Calculated properties

According to DFT (r2SCAN), a free-standing 2.92 nm thick (110) film of PtAl2 (platinum dialuminide) in Fm-3m, #225 (14-layer slab at 300 K, current in the [1-10] direction, from site projections within atomic spheres) has a fraction of the ballistic conductance carried by surface states (more than 75% of their weight within 5 Å of the surface) of 3 %. According to DFT (r2SCAN), a free-standing 3.11 nm thick (111) film of Ir (iridium) in Fm-3m, #225 (14 layers of atoms, upper face decorated with ordered nitrogen adatoms (7.8 nm⁻²), J ∥ [10-1], T = 300 K, decomposed by projected weight in spheres around the atoms) (remark: the adsorbed layer is unstable against desorbing as molecules) has a fraction of the ballistic conductance carried by surface states (more than 75% of their weight within 5 Å of the surface) of 0.0 %.